## borazine adsorbed on hydroxylated α-Al2O3(0001), with 15.3 bridging OH per nm², coverage 0.73 per nm², intact
r²SCAN+rVV10 results
E_def,surf: 0.02 eV
deformation energy of the adsorbate: 0.01 eV
interaction energy of the deformed adsorbate and surface: -0.58 eV
nonlocal correlation contribution to the adsorption energy (dispersion): -0.23 eV

## SiH2(NEt2)2 adsorbed on hydroxylated anatase TiO2(001), with 4.7 terminal OH per nm², molecularly adsorbed at 0.39 per nm²
r²SCAN+rVV10 results
remark: the real surface's reconstruction is left out; at best metastable, as a reacted form is lower in r2SCAN+rVV10
E_def,surf: 0.02 eV
deformation energy of the adsorbate: 0.02 eV
interaction energy of the deformed adsorbate and surface: -0.88 eV
nonlocal correlation contribution to the adsorption energy (dispersion): -0.55 eV

## Sn(NMe2)4 adsorbed on bare α-quartz SiO2(0001), closed by siloxane bridges, coverage 0.70 per nm², intact
r²SCAN+rVV10 results
E_def,surf: 0.03 eV
deformation energy of the adsorbate: 0.16 eV
interaction energy of the deformed adsorbate and surface: -0.88 eV
nonlocal correlation contribution to the adsorption energy (dispersion): -0.57 eV

## RuO4 adsorbed on fluorinated monoclinic HfO2(-111), with 18.3 F per nm², coverage 0.76 per nm², intact
r²SCAN+rVV10 results
remark: the surface is metastable, as it has a lower form; a bond of the surface opens
E_def,surf: 0.40 eV
deformation energy of the adsorbate: 0.05 eV
interaction energy of the deformed adsorbate and surface: -1.15 eV
nonlocal correlation contribution to the adsorption energy (dispersion): -0.34 eV
ΔZPVE upon adsorption: 0.03 eV
harmonic wavenumber of the highest-frequency adsorbate mode: 1003 cm-1

## BCl3 adsorbed on silicon (100)-(2×1) with one NH2 and one H on every dimer, the NH2 groups lined up on the same side of the row, molecularly adsorbed at 0.85 per nm²
r²SCAN+rVV10 results
E_def,surf: 0.46 eV
deformation energy of the adsorbate: 1.36 eV
interaction energy of the deformed adsorbate and surface: -3.31 eV
nonlocal correlation contribution to the adsorption energy (dispersion): -0.37 eV
ΔZPVE upon adsorption: 0.03 eV
harmonic wavenumber of the highest-frequency adsorbate mode: 970 cm-1

## SiHMe3 adsorbed on TiN(111), with a full layer of O in the places of the next N, coverage 1.08 per nm², intact
r²SCAN+rVV10 results
remark: an idealized termination
E_def,surf: 0.00 eV
deformation energy of the adsorbate: 0.00 eV
interaction energy of the deformed adsorbate and surface: -0.35 eV
nonlocal correlation contribution to the adsorption energy (dispersion): -0.30 eV

## EtCOOH adsorbed on bare Ru(0001), molecularly adsorbed at 0.99 per nm²
r²SCAN+rVV10 results
E_def,surf: 0.05 eV
deformation energy of the adsorbate: 0.13 eV
interaction energy of the deformed adsorbate and surface: -1.35 eV
nonlocal correlation contribution to the adsorption energy (dispersion): -0.36 eV

## SiMe3(NHSiMe3) adsorbed on β-Si3N4(0001) with 6.0 NH2 and 6.0 NH per nm², molecularly adsorbed at 0.67 per nm²
r²SCAN+rVV10 results
E_def,surf: 0.04 eV
deformation energy of the adsorbate: 0.08 eV
interaction energy of the deformed adsorbate and surface: -0.76 eV
nonlocal correlation contribution to the adsorption energy (dispersion): -0.45 eV